Computed values

formula, method, remark, result
As₁₈Ge₁₄Ga₆Se₆₂ glass, r²SCAN+rVV10, a learned potential made the glass; this method failed its lab check; its conductivities tend to be low, harmonic (Allen-Feldman) thermal conductivity at 600 K 0.160 W m⁻¹ K⁻¹
amorphous Ti85Pb8Nb7 oxide, r²SCAN+rVV10, a learned potential made the glass; this method failed its lab check; its conductivities tend to be low, harmonic (Allen-Feldman) thermal conductivity at 100 K 0.479 W m⁻¹ K⁻¹; harmonic (Allen-Feldman) thermal conductivity at 150 K 0.709 W m⁻¹ K⁻¹; harmonic (Allen-Feldman) thermal conductivity at 200 K 0.876 W m⁻¹ K⁻¹; harmonic (Allen-Feldman) thermal conductivity at 250 K 0.995 W m⁻¹ K⁻¹; harmonic (Allen-Feldman) thermal conductivity at 400 K 1.19 W m⁻¹ K⁻¹; harmonic (Allen-Feldman) thermal conductivity at 500 K 1.25 W m⁻¹ K⁻¹
amorphous Hf67Al27Zr6 oxide, r²SCAN+rVV10, a learned potential made the glass; this method failed its lab check; its conductivities tend to be low, harmonic (Allen-Feldman) thermal conductivity at 100 K 0.399 W m⁻¹ K⁻¹; harmonic (Allen-Feldman) thermal conductivity at 150 K 0.569 W m⁻¹ K⁻¹; harmonic (Allen-Feldman) thermal conductivity at 200 K 0.704 W m⁻¹ K⁻¹; harmonic (Allen-Feldman) thermal conductivity at 250 K 0.805 W m⁻¹ K⁻¹; harmonic (Allen-Feldman) thermal conductivity at 400 K 0.974 W m⁻¹ K⁻¹; harmonic (Allen-Feldman) thermal conductivity at 500 K 1.03 W m⁻¹ K⁻¹
amorphous Si32Te63Se5, r²SCAN+rVV10, a learned potential made the glass; this method failed its lab check; its conductivities tend to be low, harmonic (Allen-Feldman) thermal conductivity at 100 K 0.106 W m⁻¹ K⁻¹; harmonic (Allen-Feldman) thermal conductivity at 150 K 0.113 W m⁻¹ K⁻¹; harmonic (Allen-Feldman) thermal conductivity at 200 K 0.117 W m⁻¹ K⁻¹; harmonic (Allen-Feldman) thermal conductivity at 250 K 0.119 W m⁻¹ K⁻¹; harmonic (Allen-Feldman) thermal conductivity at 400 K 0.122 W m⁻¹ K⁻¹; harmonic (Allen-Feldman) thermal conductivity at 500 K 0.123 W m⁻¹ K⁻¹
37In₂O₃–42.5SnO₂–20.5ZrO₂ glass (mol%), r²SCAN+rVV10, a learned potential made the glass; this method failed its lab check; its conductivities tend to be low, harmonic (Allen-Feldman) thermal conductivity at 600 K 0.945 W m⁻¹ K⁻¹
81SiO₂–19Al₂O₃ glass (mol%), r²SCAN+rVV10, a learned potential made the glass; this method failed its lab check; its conductivities tend to be low, harmonic (Allen-Feldman) thermal conductivity at 600 K 1.10 W m⁻¹ K⁻¹
52HfO₂–19SrO–18SiO₂–11ZrO₂ glass (mol%), r²SCAN+rVV10, a learned potential made the glass; this method failed its lab check; its conductivities tend to be low, harmonic (Allen-Feldman) thermal conductivity at 600 K 0.771 W m⁻¹ K⁻¹
Ge₂₃P₇Se₃₉S₃₁ glass, r²SCAN+rVV10, a learned potential made the glass; this method failed its lab check; its conductivities tend to be low, harmonic (Allen-Feldman) thermal conductivity at 600 K 0.147 W m⁻¹ K⁻¹
77.2TiO₂–8.7Ta₂O₅–14.1ZrO₂ glass (mol%), r²SCAN+rVV10, a learned potential made the glass; this method failed its lab check; its conductivities tend to be low, harmonic (Allen-Feldman) thermal conductivity at 600 K 1.21 W m⁻¹ K⁻¹
amorphous Si90Mg10 oxynitride with 25% N, r²SCAN+rVV10, a learned potential made the glass; this method failed its lab check; its conductivities tend to be low, harmonic (Allen-Feldman) thermal conductivity at 600 K 1.20 W m⁻¹ K⁻¹
amorphous Zr50Ti33W17 oxide, r²SCAN+rVV10, a learned potential made the glass; this method failed its lab check; its conductivities tend to be low, harmonic (Allen-Feldman) thermal conductivity at 100 K 0.446 W m⁻¹ K⁻¹; harmonic (Allen-Feldman) thermal conductivity at 150 K 0.634 W m⁻¹ K⁻¹; harmonic (Allen-Feldman) thermal conductivity at 200 K 0.770 W m⁻¹ K⁻¹; harmonic (Allen-Feldman) thermal conductivity at 250 K 0.869 W m⁻¹ K⁻¹; harmonic (Allen-Feldman) thermal conductivity at 400 K 1.03 W m⁻¹ K⁻¹; harmonic (Allen-Feldman) thermal conductivity at 500 K 1.08 W m⁻¹ K⁻¹
85.1TiO₂–11.5Nb₂O₅–3.4Bi₂O₃ glass (mol%), r²SCAN+rVV10, a learned potential made the glass; this method failed its lab check; its conductivities tend to be low, harmonic (Allen-Feldman) thermal conductivity at 100 K 0.458 W m⁻¹ K⁻¹; harmonic (Allen-Feldman) thermal conductivity at 150 K 0.674 W m⁻¹ K⁻¹; harmonic (Allen-Feldman) thermal conductivity at 200 K 0.831 W m⁻¹ K⁻¹; harmonic (Allen-Feldman) thermal conductivity at 250 K 0.945 W m⁻¹ K⁻¹; harmonic (Allen-Feldman) thermal conductivity at 400 K 1.13 W m⁻¹ K⁻¹; harmonic (Allen-Feldman) thermal conductivity at 500 K 1.19 W m⁻¹ K⁻¹
Sb₄₆Te₅₄ glass, r²SCAN+rVV10, a learned potential made the glass; this method failed its lab check; its conductivities tend to be low, harmonic (Allen-Feldman) thermal conductivity at 600 K 0.162 W m⁻¹ K⁻¹
44.9La₂O₃–55.1HfO₂ glass (mol%), r²SCAN+rVV10, a learned potential made the glass; this method failed its lab check; its conductivities tend to be low, harmonic (Allen-Feldman) thermal conductivity at 600 K 0.830 W m⁻¹ K⁻¹
amorphous Si95Zr5 oxynitride with 59% N, r²SCAN+rVV10, a learned potential made the glass; this method failed its lab check; its conductivities tend to be low, harmonic (Allen-Feldman) thermal conductivity at 100 K 0.431 W m⁻¹ K⁻¹; harmonic (Allen-Feldman) thermal conductivity at 150 K 0.674 W m⁻¹ K⁻¹; harmonic (Allen-Feldman) thermal conductivity at 200 K 0.860 W m⁻¹ K⁻¹; harmonic (Allen-Feldman) thermal conductivity at 250 K 1.00 W m⁻¹ K⁻¹; harmonic (Allen-Feldman) thermal conductivity at 400 K 1.25 W m⁻¹ K⁻¹; harmonic (Allen-Feldman) thermal conductivity at 500 K 1.34 W m⁻¹ K⁻¹
51HfO₂–27TiO₂–22SiO₂ glass (mol%), r²SCAN+rVV10, a learned potential made the glass; this method failed its lab check; its conductivities tend to be low, harmonic (Allen-Feldman) thermal conductivity at 600 K 0.902 W m⁻¹ K⁻¹
Si₂₆Te₇₄ glass, r²SCAN+rVV10, a learned potential made the glass; this method failed its lab check; its conductivities tend to be low, harmonic (Allen-Feldman) thermal conductivity at 100 K 0.108 W m⁻¹ K⁻¹; harmonic (Allen-Feldman) thermal conductivity at 150 K 0.113 W m⁻¹ K⁻¹; harmonic (Allen-Feldman) thermal conductivity at 200 K 0.116 W m⁻¹ K⁻¹; harmonic (Allen-Feldman) thermal conductivity at 250 K 0.117 W m⁻¹ K⁻¹; harmonic (Allen-Feldman) thermal conductivity at 400 K 0.119 W m⁻¹ K⁻¹; harmonic (Allen-Feldman) thermal conductivity at 500 K 0.119 W m⁻¹ K⁻¹
72.6HfO₂–27.4La₂O₃ glass (mol%), r²SCAN+rVV10, a learned potential made the glass; this method failed its lab check; its conductivities tend to be low, harmonic (Allen-Feldman) thermal conductivity at 100 K 0.422 W m⁻¹ K⁻¹; harmonic (Allen-Feldman) thermal conductivity at 150 K 0.562 W m⁻¹ K⁻¹; harmonic (Allen-Feldman) thermal conductivity at 200 K 0.662 W m⁻¹ K⁻¹; harmonic (Allen-Feldman) thermal conductivity at 250 K 0.730 W m⁻¹ K⁻¹; harmonic (Allen-Feldman) thermal conductivity at 400 K 0.835 W m⁻¹ K⁻¹; harmonic (Allen-Feldman) thermal conductivity at 500 K 0.865 W m⁻¹ K⁻¹
amorphous Hf53Al27Si20 oxide, r²SCAN+rVV10, a learned potential made the glass; this method failed its lab check; its conductivities tend to be low, harmonic (Allen-Feldman) thermal conductivity at 600 K 0.902 W m⁻¹ K⁻¹
54ZnO–30GeO₂–16WO₃ glass (mol%), r²SCAN+rVV10, a learned potential made the glass; this method failed its lab check; its conductivities tend to be low, harmonic (Allen-Feldman) thermal conductivity at 600 K 0.684 W m⁻¹ K⁻¹
amorphous Zn54Ge30Sn16 oxide, r²SCAN+rVV10, a learned potential made the glass; this method failed its lab check; its conductivities tend to be low, harmonic (Allen-Feldman) thermal conductivity at 100 K 0.432 W m⁻¹ K⁻¹; harmonic (Allen-Feldman) thermal conductivity at 150 K 0.556 W m⁻¹ K⁻¹; harmonic (Allen-Feldman) thermal conductivity at 200 K 0.637 W m⁻¹ K⁻¹; harmonic (Allen-Feldman) thermal conductivity at 250 K 0.692 W m⁻¹ K⁻¹; harmonic (Allen-Feldman) thermal conductivity at 400 K 0.777 W m⁻¹ K⁻¹; harmonic (Allen-Feldman) thermal conductivity at 500 K 0.804 W m⁻¹ K⁻¹
56ZrO₂–44HfO₂ glass (mol%), r²SCAN+rVV10, a learned potential made the glass; this method failed its lab check; its conductivities tend to be low, harmonic (Allen-Feldman) thermal conductivity at 100 K 0.440 W m⁻¹ K⁻¹; harmonic (Allen-Feldman) thermal conductivity at 150 K 0.627 W m⁻¹ K⁻¹; harmonic (Allen-Feldman) thermal conductivity at 200 K 0.765 W m⁻¹ K⁻¹; harmonic (Allen-Feldman) thermal conductivity at 250 K 0.864 W m⁻¹ K⁻¹; harmonic (Allen-Feldman) thermal conductivity at 400 K 1.02 W m⁻¹ K⁻¹; harmonic (Allen-Feldman) thermal conductivity at 500 K 1.07 W m⁻¹ K⁻¹
66.7SiO₂–20B₂O₃–13.3P₂O₅ glass (mol%), r²SCAN+rVV10, a learned potential made the glass; this method failed its lab check; its conductivities tend to be low, harmonic (Allen-Feldman) thermal conductivity at 600 K 0.971 W m⁻¹ K⁻¹
amorphous Hf54Y38Al8 oxynitride with 19% N, r²SCAN+rVV10, a learned potential made the glass; this method failed its lab check; its conductivities tend to be low, harmonic (Allen-Feldman) thermal conductivity at 100 K 0.411 W m⁻¹ K⁻¹; harmonic (Allen-Feldman) thermal conductivity at 150 K 0.558 W m⁻¹ K⁻¹; harmonic (Allen-Feldman) thermal conductivity at 200 K 0.665 W m⁻¹ K⁻¹; harmonic (Allen-Feldman) thermal conductivity at 250 K 0.742 W m⁻¹ K⁻¹; harmonic (Allen-Feldman) thermal conductivity at 400 K 0.864 W m⁻¹ K⁻¹; harmonic (Allen-Feldman) thermal conductivity at 500 K 0.901 W m⁻¹ K⁻¹
amorphous Al73Hf20Y7 oxide, r²SCAN+rVV10, a learned potential made the glass; this method failed its lab check; its conductivities tend to be low, harmonic (Allen-Feldman) thermal conductivity at 600 K 1.30 W m⁻¹ K⁻¹
amorphous Si38Se62, r²SCAN+rVV10, a learned potential made the glass; this method failed its lab check; its conductivities tend to be low, harmonic (Allen-Feldman) thermal conductivity at 100 K 0.136 W m⁻¹ K⁻¹; harmonic (Allen-Feldman) thermal conductivity at 150 K 0.153 W m⁻¹ K⁻¹; harmonic (Allen-Feldman) thermal conductivity at 200 K 0.163 W m⁻¹ K⁻¹; harmonic (Allen-Feldman) thermal conductivity at 250 K 0.170 W m⁻¹ K⁻¹; harmonic (Allen-Feldman) thermal conductivity at 400 K 0.179 W m⁻¹ K⁻¹; harmonic (Allen-Feldman) thermal conductivity at 500 K 0.182 W m⁻¹ K⁻¹
As₂₈Ge₂₆Se₂₈Te₁₈ glass, r²SCAN+rVV10, a learned potential made the glass; this method failed its lab check; its conductivities tend to be low, harmonic (Allen-Feldman) thermal conductivity at 600 K 0.148 W m⁻¹ K⁻¹
78HfO₂–22SiO₂ glass (mol%), r²SCAN+rVV10, a learned potential made the glass; this method failed its lab check; its conductivities tend to be low, harmonic (Allen-Feldman) thermal conductivity at 600 K 0.834 W m⁻¹ K⁻¹
amorphous Nb78La22 oxide, r²SCAN+rVV10, a learned potential made the glass; this method failed its lab check; its conductivities tend to be low, harmonic (Allen-Feldman) thermal conductivity at 100 K 0.381 W m⁻¹ K⁻¹; harmonic (Allen-Feldman) thermal conductivity at 150 K 0.517 W m⁻¹ K⁻¹; harmonic (Allen-Feldman) thermal conductivity at 200 K 0.613 W m⁻¹ K⁻¹; harmonic (Allen-Feldman) thermal conductivity at 250 K 0.682 W m⁻¹ K⁻¹; harmonic (Allen-Feldman) thermal conductivity at 400 K 0.799 W m⁻¹ K⁻¹; harmonic (Allen-Feldman) thermal conductivity at 500 K 0.837 W m⁻¹ K⁻¹
61Ta₂O₅–39Bi₂O₃ glass (mol%), r²SCAN+rVV10, a learned potential made the glass; this method failed its lab check; its conductivities tend to be low, harmonic (Allen-Feldman) thermal conductivity at 100 K 0.313 W m⁻¹ K⁻¹; harmonic (Allen-Feldman) thermal conductivity at 150 K 0.420 W m⁻¹ K⁻¹; harmonic (Allen-Feldman) thermal conductivity at 200 K 0.500 W m⁻¹ K⁻¹; harmonic (Allen-Feldman) thermal conductivity at 250 K 0.560 W m⁻¹ K⁻¹; harmonic (Allen-Feldman) thermal conductivity at 400 K 0.659 W m⁻¹ K⁻¹; harmonic (Allen-Feldman) thermal conductivity at 500 K 0.690 W m⁻¹ K⁻¹
Sb₁₅Te₅₆S₂₀Se₉ glass, r²SCAN+rVV10, a learned potential made the glass; this method failed its lab check; its conductivities tend to be low, harmonic (Allen-Feldman) thermal conductivity at 600 K 0.144 W m⁻¹ K⁻¹
amorphous Ge47Te27Se26, r²SCAN+rVV10, a learned potential made the glass; this method failed its lab check; its conductivities tend to be low, harmonic (Allen-Feldman) thermal conductivity at 600 K 0.174 W m⁻¹ K⁻¹